With ωB97X-D3(BJ), we obtain for the TS of the ligand exchange SnH₃(CH₃)(g) + SiH₄(g) → SnH₄(g) + SiH₃CH₃(g) (on the singlet potential energy surface) a distance between the Sn and C atoms of the bond being broken of 2.37 Å, a breaking-bond Sn-C MBO of 0.49, a distance between the Si and H atoms of the bond being broken of 1.65 Å, a breaking-bond Si-H MBO of 0.55, a bond-forming Sn···H distance of 2.02 Å and a Mayer bond order of the forming Sn-H bond of 0.31.